First-principles data

Calculations on S in R-3, rhombohedral with HSE06+D3 yield a formation energy per atom of 0.03 eV per atom. In the lab, S (monoclinic β, P21/c) shows a formation enthalpy of 0.3 kJ/mol (relative to rhombic sulfur).
With r2SCAN, we obtain for Mn3YB2 in P6/mmm, hexagonal a crystal density of 6.20 g cm⁻³, a signed distance to the hull of all other phases (positive above) of 59 meV atom⁻¹, an atomisation energy per atom of 4.68 eV per atom and a total density of states (TDOS) at EF of 0.58 per eV per atom.